Simulation summary

r2SCAN predicts that V3TlO8 (P21/m) has a formation enthalpy of -2.34 eV atom⁻¹. BEEF-vdW gives Ga2Sc (Cmcm) a magnetization M of 0.00 μB/atom. r2SCAN, from the Fermi surface gives In4Nb (Im-3m) a mean plasma frequency of 2.76 eV. r2SCAN predicts that Li2MgGa (P4/nmm) has a spectral width of the transparent region above the lowest plasmon frequency of 0.00 eV, a spectral bandwidth of optical hyperbolicity of 0.00 eV, a CIELAB chroma of 26, a L* of 73, an a* value of -13 and a b* of -22. r2SCAN+rVV10 gives MgGa2As2S4 (R-3m) a magnetization M of 0.00 μB/atom. r2SCAN, with independent particles gives α-Ir2PrSi2 a film extinction coefficient at 193 nm of 2.02, an optical constant n of the film at a wavelength of 193 nm of 2.11 and an absorber thickness for OD = 3 at λ = 193 nm of 52 nm. r2SCAN predicts that BiSr3F4 (100) (P4/mmm) has a work function Φ of 1.89 eV. r2SCAN predicts that BiVO4 (Pnc2) has a magnetization M of 0.00 μB/atom. r2SCAN gives CuNaO2 (Pnnm) a magnetization M of 0.00 μB/atom. r2SCAN+rVV10 predicts that Ga9Sb13 (Amm2) has a magnetization M of 0.00 μB/atom. HSE06 predicts that ScSbTe3 (R3m) has a calculated band gap E_g of 0.93 eV. r2SCAN+rVV10 predicts that Na2N2O3 (P-1) has a V/N of 11.5 A^3/atom.